{"formula": "clean Mo(110) vs. a-Si3N4 bearing 4.3 NH2/nm² and 4.3 NH/nm²", "case": "initial uptake of MoCl5 after the inhibitor benzenethiol (100 Pa; a layer with a one-molecule gap in each cell wherever it stays), precursor pressure at the surface 10 Pa", "xc": "transition-state theory on rev-vdW-DF2//r2SCAN+rVV10 (no better than guessing on published processes)", "remark": "this method missed its lab check on sticking probabilities; first steps on ideal surfaces, not a film's selectivity; one patch of a glass that a learned potential made; the slab has a lower form; this approach missed its lab check on selectivity; uptake on Mo(110) may be too high; uptake on Si3N4 may be too high", "log10 of the uptake rate on Mo(110) over that on Si3N4 (250 °C)": 0.0, "log10 of the uptake rate on Mo(110) over that on Si3N4 (400 °C)": 0.5, "log10 of the uptake rate on Mo(110) over that on Si3N4 (550 °C)": 2.4}